Calculated properties

| Compound | Space group | Method | Re(ε) at 633 nm | Absorptive part ε2 of the complex permittivity for 633 nm light |
|---|---|---|---|---|
| AgGa3Ge2La3 | No. 189 | r2SCAN | -1.3 | 32 |
| AuCu3 | No. 59 | r2SCAN | -12 | 14 |
| C2La2Se | No. 15 | r2SCAN | -2.4 | 8.7 |
| MoTa7 | No. 166 | r2SCAN | -2.5 | 12 |
| FeLaNi2 | No. 166 | r2SCAN | 2.3 | 22 |
| BaPt2Sn2 | No. 11 | r2SCAN | -9.8 | 16 |
| beta-niobium subnitride | No. 162 | r2SCAN | 4.7 | 26 |
| CMg2Sc6 | No. 225 | r2SCAN | -2.1 | 12 |
| Ti9C2N4 | P-3c1 | r2SCAN | 2.3 | 19 |
| Ge3I5La6 | No. 12 | r²SCAN+rVV10 | 6.7 | 5.0 |
| AuRhSe3Sn | No. 63 | r2SCAN | 5.8 | 18 |
| NbFe4Ru | F-43m | r2SCAN | 6.5 | 33 |
| Ag2CaS4Sb | No. 119 | r2SCAN | 2.8 | 5.0 |
| Li4Cd2Sn | R-3m | r2SCAN | -6.8 | 12 |
| Ca2RhSi2 | C2/m | r2SCAN | 3.8 | 15 |
| SnTi2W | No. 123 | r2SCAN | 3.5 | 28 |